DFT results

We ran r2SCAN on K6CSe (P-6m2, no. 187) (remark: doubtful: it includes the strain energy of another functional's geometry) and found that its formation energy is 0.18 eV/atom. When GeSc4Te7 (P-3m1, no. 164) is calculated with rVV10, the elastic constant C13 is 17.14 GPa, the elastic constant C33 is 49.37 GPa, the elastic constant C44 is 13.88 GPa and the Poisson's ratio (Hill average) is 0.258. When InLiS (Pma2, no. 28) is calculated with rVV10, the formation energy is -0.73 eV/atom. When W3Ag (P2/m) (-2% uniaxial strain along [010]) is calculated with PBE, the density of states within about 0.2 eV of the Fermi level is 0.633 states/eV per atom, the energy relative to the unstrained cell is 2.484 meV/atom and the uniaxial stress, positive in tension is -2.411 GPa. We ran PET-MAD-S 1.6 (machine-learned potential) on Sc5In2N7 (Immm, no. 71) (Immm order with 29% unlike pairs) and found that its energy relative to the Immm order with 48% unlike pairs is -3.183 meV/atom. We ran PBEsol on SnGe2TiO8 (Cmm2, no. 35) and found that its density is 5.879 g/cm³, its mean distance to the nearest neighbour is 1.914 Å, its lattice constant a is 6.412 Å, its lattice constant b is 6.456 Å, its lattice constant c is 6.002 Å and its mean distance from the Ti site to its 6 nearest neighbours is 1.960 Å. When ordered Cd0.25Zn0.75S0.5Se0.5 (P3m1, no. 156) (-3.6% biaxial strain in the (0001) plane, other dimensions held) is calculated with PBE, the lowest optical phonon at the zone centre (negative if imaginary) is 25.51 cm⁻¹. We ran r²SCAN+D3(BJ) on Al6N5P (Cm, no. 8) and found that its calculated band gap is 1.13 eV.